DFT results

Pt$_3$Se$_4$Te$_2$, Pt-site In ($\mathrm{In_{Pt}}$) (next to 3 Se and 3 Te) in a sheet, 1 in 9 / DFT (r2SCAN) (remark: doubtful) / work function Φ 5.18 eV
TaW$_3$N$_4$ [No. 25], W-site Sn ($\mathrm{Sn_{W}}$) (site 2 of 3), 1 in 12 / DFT (PBEsol) / energy of substitution 2.81 eV
(11$\bar{2}$0) SrBeSbH surface [No. 156], 16.8 Å film / DFT (PBEsol) / VBM depth below vacuum 4.31 eV
CoPtPdNi [I-4m2], (100) surface, 5.6 Å film / SOGGA (remark: doubtful) / DOS spin polarization near E$_F$ -73.52 %
rhombohedral BaTiO$_3$ / DFT-LDA / effective mass of electrons 0.71 m_0 [experiment: BaTiO3 (phase not stated): electron mass = 10 m_e (smallest effective mass, slightly oxygen-deficient)]
Fe2Si [P-3m1], Pd substituting for Si, 1 in 12 / DFT (PBEsol) / DOS within ~0.4 eV of E$_F$ 0.771 states/eV per atom / DOS spin polarization near E$_F$ 18.48 % / total spin moment m$_s$ of the cell 25.91 Bohr magnetons / max. atomic spin moment m$_s$ 2.518 Bohr magnetons
(1 0 1) Rb$_4$SSe surface [No. 123], 13.5 Å film / MS0 / VBM depth below vacuum 3.03 eV
Tl$_2$CrFeF$_6$ [No. 139], neutral Li in an interstitial position ($\mathrm{Li_{i}}$), 30-atom cell / TASK (remark: doubtful: the moment doesn't fit the electron count, so bands are partly filled on this k-mesh) / total spin moment m$_s$ of the cell 24.72 Bohr magnetons / max. atomic spin moment m$_s$ 4.080 Bohr magnetons
In3P2Sb [P21], Sn substituting for Sb, 1 in 4 / vdW-DF2 / theoretical gap between the highest occupied and lowest unoccupied levels 0.000 eV
Ta3NbPt12 [Fmm2] / hybrid DFT (HSE06) (remark: doubtful: it includes the strain energy of another functional's geometry) / TaPt$_3$–NbPt$_3$ mixing energy (Pmmn endmembers as reference) -0.113 meV per atom
MgFe2 [P63/mmc], (10-10) surface, 4.1 Å film / hybrid DFT (HSE06) / DOS within ~0.2 eV of E$_F$ 0.255 states/eV per atom / DOS spin polarization near E$_F$ -3.84 % / max. atomic spin moment m$_s$ 3.179 Bohr magnetons
α′-Ag$_3$In, Ag-site Pd ($\mathrm{Pd_{Ag}}$), 1 in 24 / r²SCAN+D3(BJ) (remark: doubtful) / DOS within ~0.4 eV of E$_F$ 0.305 states/eV per atom